Simulation summary

tetragonal YLi2B2C [I4/mmm] was studied in PBEsol, where its min. optical phonon freq. at Γ (imag. as negative) equals 152.4 1/cm.

Within LDA, a sheet of Mo2Te3S is found to have a min. optical phonon freq. at Γ (imag. as negative) of 89.19 1/cm.